C₁₃H₁₃NO₂S (P1̄) by r²SCAN+rVV10 → N 2p orbital occupancy per atom 3.1, occupied N 2p band center relative to the valence band maximum -6.21 eV, S 3p orbital occupancy per atom 3.9, occupied S 3p band center relative to the valence band maximum -3.93 eV
Nd3Te4 (I-43d) by r²SCAN+rVV10 → Nd 5d orbital occupancy per atom 2.1, Te 5s orbital occupancy per atom 1.7, normalized first moment of the occupied Te 5s projected density of states about EF -12.40 eV, Te 5p orbital occupancy per atom 4.5, normalized first moment of the occupied Te 5p projected density of states about EF -4.04 eV